Calculated properties

crystal & space group & method & electrons per atom (filled shells, Ce 5d) & band centre from the Fermi level (filled shells, Ce 5d) [eV] & electrons per atom (filled shells, Ce 4f) & band centre from the Fermi level (filled shells, Ce 4f) [eV] & electrons per atom (filled shells, Am 6d) & band centre from the Fermi level (filled shells, Am 6d) [eV] \\
\hline
Am$_{2}$CePo$_{3}$ & No. 71 & r2SCAN+rVV10 & 1.9 & -3.14 & 1.3 & -0.72 & 1.7 & -4.13 \\